1. TiCuAl4 (Cmmm), point defect V(Al)^{×} (site 3 of 5), calculated in a cell of 24 atoms: r²SCAN N(E) within ~0.4 eV of E_F 0.381 states/eV per atom